Calculated properties

ScInGaCoO6 [R3]
functional: DFT-LDA
theoretical lowest direct band-gap energy E_dir: 1.179 eV

AuPd2CuSn2 [P3m1]
functional: hybrid DFT (HSE06)
lowest zone-center optical phonon frequency (negative if imaginary): 40.75 cm-1